Simulation summary

r²SCAN predicts that a Si vacancy decorated with 4 H atoms near the interface of Si<sub>4</sub>O<sub>5</sub>N<sub>2</sub> on Si(001) (3.4 Å deep in Si, measured from interface 1) (remark: one site in one model; this method missed its lab check) has a Si-H bond length (charge state 0) of 1.479 Å, a harmonic Si-H stretch wavenumber (charge state 0) of 2237 cm-1, an anharmonic Si-H stretch wavenumber (charge state 0) of 2161 cm-1, a harmonic Si-D stretch wavenumber (charge state 0) of 1609 cm-1 and an anharmonic Si-D stretch wavenumber (charge state 0) of 1570 cm-1.